W by rSCAN -> density of states within about 0.2 eV of the Fermi energy 0.442 states/eV per atom, average band velocity magnitude at E_F 8.232 10⁵ m/s
RhPt2Te6 (space group C2/m) by DFT-LDA -> density of states within about 0.2 eV of the Fermi energy 0.253 states/eV per atom
HfZrW2P4 (space group Pmm2), -0.75% biaxial strain in the (010) plane by r2SCAN meta-GGA (remark: doubtful) -> density of states within about 0.2 eV of the Fermi energy 0.120 states/eV per atom
PbSnO2Se (space group P4/mmm) by DFT-LDA (remark: doubtful) -> density of states within about 0.2 eV of the Fermi energy 0.086 states/eV per atom
In3AsSb2 (space group I4/mmm), -1.5% biaxial strain in the (001) plane by DFT-LDA (remark: doubtful: the k-mesh, or the interpolation on it, may be too coarse) -> density of states within about 0.2 eV of the Fermi energy 0.577 states/eV per atom
VWS2Se2 (space group P-6m2), on the lattice of TaWS2Se2 by vdW-DF -> density of states within about 0.2 eV of the Fermi energy 0.324 states/eV per atom, degree of spin polarisation around E_F -53.59 %, highest spin magnetic moment among all atomic sites 0.777 μB
CuSiO3 (space group Pmn21), at p = 0.5 GPa by PBE+D3(BJ) -> density of states within about 0.2 eV of the Fermi energy 0.369 states/eV per atom
CoPtAl2 (space group P4/mmm) by GGA-PBE -> density of states within about 0.2 eV of the Fermi energy 0.320 states/eV per atom, average band velocity magnitude at E_F 6.371 10⁵ m/s, degree of spin polarisation around E_F 21.99 %, Voigt–Reuss–Hill shear modulus 66.03 GPa, aggregate Young's modulus Y (VRH) 176.4 GPa, elastic constant C11 213.6 GPa